At the HSE06 level, a hexagonal Ba3Nb6Si4O26(0001) slab in P-62m (6 O termination above 3 Nb, from the bulk band edges) shows an E_vac − E_CBM of 5.25 eV.
At the HSE06 level, F_Se in orthorhombic Bi2Se3 (site 4c at 0.22 0.25 0.3) shows an ε(+/0) − Ev of 1.53 eV and an Ec − ε(+/0) of 0.00 eV.